Calculated properties

r2SCAN predicts that Na2AcPuO6 [P21/c, #14] has an E_form of -2.62 eV per atom.
r2SCAN predicts that SrRu2P2 [I4/mmm, #139] has an elastic modulus c11 of 238 GPa, an elastic modulus c12 of 100 GPa, an elastic modulus c13 of 55.5 GPa, an elastic modulus c33 of 92.0 GPa, an elastic modulus c44 of 32.0 GPa and an elastic modulus c66 of 128 GPa.
r2SCAN predicts that CeFe9Si4 [I4/mcm, #140] has an EFG Vzz (Si) of -2.04 ×10²¹ V/m² and an EFG asymmetry (Si) of 0.56.
r2SCAN predicts that Sc2CoP [Amm2, #38] has a logarithmic volume derivative of the magnetic moment of 1.86 and a B of 105 GPa.
r²SCAN+rVV10 gives C4H4AgN3O2 [Pca21, #29] a N 2p orbital occupancy per atom of 3.4, a band center ε_2p − E_VBM of occupied N states of -5.56 eV, a H 1s orbital occupancy per atom of 0.7 and a band center ε_1s − E_VBM of occupied H states of -6.70 eV.
r2SCAN predicts that lithium trihydrogen selenite [Pc, #7] has a shear modulus of elasticity of 21.2 GPa, an elastic modulus of 51.2 GPa, a negative ratio of transverse to axial strain of 0.21, a calculated density of 3.38 g cm⁻³, a B of 28.9 GPa and a universal elastic anisotropy (AU) of 0.49. In experiments on Li(H2SeO3)(HSeO3) (Pc), the density is 3.391 g/cm³.
r²SCAN+rVV10 predicts that Rb2NaAlSb2 [Ibam, #72] has an average Bader charge of Rb of 0.73 e, an average Bader charge of Na of 0.79 e, an average Bader charge of Al of 1.60 e and an average Bader charge of Sb of -1.92 e.
r2SCAN gives YHfRu2 [Fm-3m] an ε2 at 0.5 eV excluding the intraband (Drude) term of 18, an ε2 at 0.75 eV excluding the intraband (Drude) term of 12, an ε2 at 1 eV excluding the intraband (Drude) term of 6.1, an ε2 at 1.25 eV excluding the intraband (Drude) term of 13, an ε2 at 1.5 eV excluding the intraband (Drude) term of 22 and an ε2 at 2 eV excluding the intraband (Drude) term of 16.
r2SCAN gives MgZr2In2 [P4/mbm, #127] an average atomic basin volume of magnesium from Bader analysis of 8.2 Å3, an average atomic basin volume of zirconium from Bader analysis of 19.7 Å3 and an average atomic basin volume of indium from Bader analysis of 33.1 Å3.
r2SCAN predicts that HgCrO4 [P21/c] has a shortest Cr–O distance of 1.60 Å and a shortest Hg–O distance of 2.10 Å.
r2SCAN predicts that CaAg2As2 [I4/mmm] has a calculated density of 6.37 g cm⁻³.
r2SCAN gives Fr2Mg3H8 [C2/m, #12] a conduction-band effective mass at 12° from [10−1] of 0.41 m₀, an electron m* (∥ b) of 0.48 m₀ and an electron effective mass along a direction 29° from the reciprocal axis c* of 0.50 m₀.
r2SCAN gives AgAlGe2O6 [C2/c, #15] an E(VB) − E(VB−1) of 0.16 eV.
r2SCAN gives La5CoSi2 [Pbam, #55] a real part of the relative permittivity at 633 nm of 3.4 and an imaginary part of the dielectric function at 633 nm of 21.
r2SCAN predicts that Li2USnSe4 [P2/m, #10] has a Se 4p orbital occupancy per atom of 4.7 and a band center ε_4p − E_VBM of occupied Se states of -2.80 eV.
HSE06 gives Na2UHfN4 [P2/m, #10] a calculated bandgap of 2.27 eV.